Simulation summary

| compound | space group | case | functional | remark | result |
|---|---|---|---|---|---|
| F_O in amorphous In-Zn oxide (In:Zn = 5:1) | - | O site originally coordinated by two Zn (1.86, 1.98 Å) and one In (2.04 Å), Fermi level at the CBM, referenced to ½F2 and ½O2 | HSE | a learned potential made the glass; not checked against measurements; one site in one model | formation energy in charge state +1 -1.73 eV |
| bare (100) face of TiN | - | WCl5 adsorbed on a full inhibitor layer of acetic acid (bound by AcOH → C2H3O2* + ½ H2; 5.6 per nm²), surface cell area 1.78 nm² | optB88-vdW//r2SCAN+rVV10 | not checked against measurements; the adsorbed precursor is ionized, so this holds only at about one per cell | adsorption energy for molecular (undissociated) adsorption, negative if favourable -1.34 eV |
| CHCHCO + O → CCHCO + OH reaction with all species adsorbed on Co(0001) | - | - | optB88-vdW//rev-vdW-DF2 | the same calculation in rev-vdW-DF2 missed its lab check | reaction barrier referenced to the separately adsorbed reactants 1.29 eV |
| the gas-phase dissociative electron attachment e⁻ + TaCl4(NEt2) → TaCl4⁻ + NEt2 | - | - | r2SCAN-D4//ωB97X-D3(BJ) | not checked against measurements; a ground state's spin is unsure | thermochemical threshold at 0 K 1.48 eV |
| surface reaction W(CH3)3(CH)_ads → W(CH3)2(CH)_ads + CH3_ads over W(110) | - | - | harmonic transition-state theory on optB88-vdW//rev-vdW-DF2 | the same calculation in rev-vdW-DF2 missed its lab check on barriers | log10(kf/s⁻¹) at 200 °C 11.1; log10(kf/s⁻¹) at 300 °C 11.4; log10(kf/s⁻¹) at 400 °C 11.7; log10 of the reverse rate constant in s⁻¹ at 300 °C, per site at unit coverages 4.4 |
| Cu (111), bare | - | reaction Hf(NMe2)4 → C8H23HfN4* + H* (by C-H scission; Hf(NMe2)4 = tetrakis(dimethylamido)hafnium) at a full inhibitor layer of pivalic acid (bound by tBuCOOH → C5H9O2* + ½ H2; 3.4 per nm²), surface cell area 1.48 nm², p = 10 Pa | transition-state theory on r2SCAN+rVV10 | not checked against measurements; a product has no bond to the surface, and might desorb; assumes that the H is carried off; the inhibitors move aside, over an unknown barrier; with estimated vibrations | log10(r_net / s⁻¹) per site at 150 °C, competing reactions neglected -17.3; log10(r_net / s⁻¹) per site at 250 °C, competing reactions neglected -15.0; log10(r_net / s⁻¹) per site at 350 °C, competing reactions neglected -13.4 |
| P21/c Hf0.5Zr0.5O2 with 6.25% of the cations replaced by Er, charge-balanced by O vacancies at 1.56% site concentration | - | σ = 0, single SQS configuration, Hf15Zr15Er2O63 | r2SCAN+rVV10 | - | mean Er charge state from Bader partitioning, positive for electron loss 2.21 e; mean Hf charge state from Bader partitioning, positive for electron loss 2.72 e; mean Zr charge state from Bader partitioning, positive for electron loss 2.68 e; mean O charge state from Bader partitioning, positive for electron loss -1.35 e |
| gas-phase dissociation SiH3(CH2Ph)⁺ → SiH2(CH2Ph)⁺ (rearranged) + H | - | - | ωB97M-V//ωB97X-D3(BJ) | not checked against measurements | dissociation energy at 0 K 1.89 eV |
| anion dissociation (WO2Cl⁻ → WO2 + Cl⁻, gas phase) | - | - | ωB97M-V//ωB97X-D3(BJ) | not checked against measurements; spin-contaminated | dissociation energy at 0 K 3.89 eV |
| amorphous HfO2 with 6.7 OH per 100 Å² of surface | - | reaction O-H* + MoO2Cl2 → O-MoO2Cl* + HCl at a full inhibitor layer of butylphosphonic acid (bound by BuPO3H2 + OH* → PC4H10O3* + H2O; 3.3 per nm²), surface cell area 1.19 nm², p = 10 Pa | transition-state theory on optB88-vdW//r2SCAN+rVV10 | not checked against measurements; one patch of a glass that a learned potential made; with estimated vibrations | log10(r_net / s⁻¹) per site at 250 °C, competing reactions neglected -2.1; log10(r_net / s⁻¹) per site at 400 °C, competing reactions neglected -1.8; log10(r_net / s⁻¹) per site at 550 °C, competing reactions neglected -1.6 |
| non-crystalline In–Ga–Zn oxide with [In]:[Ga]:[Zn] = 4:2:3 | - | O atom (neighbours Ga at 1.89 Å (which has 4 O), In at 2.08 Å (5 O), In at 2.21 Å (6 O); H at 1.86 Å; 1.86 Å from the defect) at interstitial H (charge 0; as H on metal; nearest metals In at 2.0 Å, In at 2.2 Å, Ga at 2.3 Å, In at 2.5 Å and In at 3.3 Å) | LAK on r2SCAN geometries | a learned potential made the glass; this form is never the stable one in HSE06 | atomic s spin population ρs in the PAW sphere 0.009 electrons; atomic p spin population (PAW sphere) 0.193 electrons |
| amorphous-phase In2O3 | - | O atom (bonded to 3 In; 2.87 Å from the defect) at an O vacancy (charge 0; the missing O was bonded to 3 In; nearest metals In at 1.5 Å, In at 2.0 Å, In at 2.3 Å, In at 3.4 Å and In at 3.6 Å) | r²SCAN | not checked against measurements; a learned potential made the glass; it may ionize in a larger cell; with the core hole its sign may differ | O 1s binding energy shift in the initial-state approximation, relative to the O mean in the pristine film -0.11 eV; initial-state O 1s core-level binding energy shift relative to the same atom in the defect-free structure 0.00 eV |
| gadolinium-doped tetragonal ZrO2 (space group P42/nmc) with Gd on 6.25% of its cation sites and compensating vacancies on 1.56% of its O sites | - | epitaxially strained to the (001) plane of the polar phase at +3% biaxial strain, in its own lowest-energy orientation, single Zr30Gd2O63 SQS | r2SCAN+rVV10 | the tetragonal cell is distorted, and is tetragonal only on average | cell volume normalised by the number of cation sites 36.10 Å3; (σxx + σyy)/2 with z along the plane normal, tensile positive 6.4 GPa |
| reaction Al(CH3)(Cp)* → Al(CH3)* + (Cp)* on Al-terminated Al3Ta(110) | - | - | optB88-vdW//rev-vdW-DF2 | the same calculation in rev-vdW-DF2 missed its lab check; the saddle has no imaginary mode on a rigid slab | activation barrier relative to the adsorbed reactant 0.29 eV |
| loss of one H atom from adsorbed CHC to the Ni(111) surface, leaving C2* and H* | - | - | rev-vdW-DF2 | not checked against measurements | surface reaction energy ΔE, each adsorbate in its own cell 0.51 eV |
| polar Pca2₁ phase of ZrO2 with 6.25 cat.% Al and F on 3.12% of anion sites | - | cell and ions relaxed to zero stress, single Zr30Al2O62F2 SQS cell, single-domain state, 1 along the long axis, 3 along P measured from the fluorite phase | GGA-PBEsol | not checked against measurements | C44 64 GPa; C55 60 GPa; C66 102 GPa |
| a-InGaZnO4 obtained at a quenching rate of 270 K ps⁻¹ | - | Zn atom (bonded to 3 O and 1 H; to 4 O without the defect; 1.86 Å from the defect) at an O vacancy holding one H (charge +1; as H on metal; the missing O was bonded to 1 Ga and 3 Zn; nearest metals Ga at 1.8 Å, Zn at 2.1 Å, Zn at 2.3 Å, Zn at 2.8 Å and Zn at 2.9 Å) | r²SCAN | not checked against measurements; a learned potential made the glass; without the cell's charged background, about 0.2 eV higher per unit of positive charge; with the core hole its sign may differ | Zn 1s binding energy shift in the initial-state approximation, relative to the Zn mean in the pristine film 0.02 eV; initial-state Zn 1s core-level binding energy shift relative to the same atom in the defect-free structure 0.74 eV |
| Ta | Im-3m | Rh on Ta's site | LAK + defect scattering theory | - | dilute-limit defect resistivity per at.% 2.64 μΩ cm per at.% |
| 4H-SiC | - | Mo_C center, 4H structure, orientationally averaged, neutral defect, molybdenum relaxed away from the hexagonal carbon site, resembling an interstitial-vacancy complex | PBEsol (partly with r2SCAN force constants) + T-matrix and Boltzmann transport | the same calculation in r2SCAN missed its lab check; from a small supercell, whose images affect the defect strongly | concentration of defects at which the phonon thermal conductivity at room temperature falls by 10% 1.2e+18 cm^-3; concentration of defects at which the phonon thermal conductivity at room temperature falls by 50% 2.5e+19 cm^-3 |
| Mo (110), bare | - | reaction MoO2Cl2 → MoOCl2* + O* at a full inhibitor layer of ethanol (bound by EtOH → C2H5O* + ½ H2; 5.9 per nm²), surface cell area 1.54 nm² | rev-vdW-DF2//r2SCAN+rVV10 | not checked against measurements; from a constrained structure, not a true saddle; the inhibitors move aside, over an unknown barrier; the top may be a constrained point on the way into the layer | transition-state energy relative to the separated reactants -0.64 eV; TS energy on the inhibited surface relative to that on the uninhibited surface, each at its best site 4.00 eV |
| SiOCH, modeled as methylated amorphous SiO2 with 2.8 Si-CH3 and 1.4 OH per nm² | - | inhibitor layer of hexafluoroacetylacetone (enol) (bound by Hhfac + OH* → C5HO2F6* + H2O), surface cell area 1.45 nm² | optB88-vdW//r2SCAN+rVV10 | r2SCAN+rVV10 missed its lab check on layers' densities and losses; another form might fill its gaps; one patch of a glass that a learned potential made; the slab may have a lower form; this layer may not form | saturation packing density, limited by available sites or by a loss of over 0.6 eV in energy gain relative to the first molecule 0.7 molecules per nm² |
| Si–N bond cleavage in SiH(NH2)2–NHSiH3 (cluster model of H-rich nitride or polysilazane) by HF with H3O⁺ in aqueous solution | - | extra explicit H2O: 3, etchant: 1 mol/L, preassociated, mechanism: associative | PBE0-D3(BJ)/SMD//B3LYP-D4 | this method missed its lab check | Gibbs energy of the third reaction intermediate (adduct) minus the summed Gibbs energies of the individual reactants at 25 °C -133.2 kJ mol⁻¹; free energy of the Si–N bond-breaking transition state TS4 relative to the isolated reactants at 25 °C -111.0 kJ mol⁻¹; Gibbs free energy of the product complex relative to the separated reactants at 25 °C -140.2 kJ mol⁻¹ |
| hydroxyl-covered MgO(111) with a starting bridging OH coverage of 13.1 nm⁻², after HF adsorption to 8.7 nm⁻² | - | reaction HF(g) → HF(surface, split or whole), 0.92 nm² supercell | r2SCAN+rVV10 | not checked against measurements; a rebuilt layer, which a real surface needn't reach | mean ΔE_rxn from zero up to this coverage -1.48 eV; incremental reaction energy, averaged from 6.6 per nm² up to this coverage -1.45 eV |
| complexation reaction [FeF2(H2O)4] + F⁻ ⇌ [FeF3(H2O)3]⁻ + H2O in aqueous solution | - | - | r2SCAN-D4/SMD//B3LYP-D4 with 12 explicit outer waters | the same calculation in ωB97M-V/SMD missed its lab check; the method's mean absolute error on like measurements is 1.9 log units | log stability constant (log₁₀ K) at 25 °C -1.4 |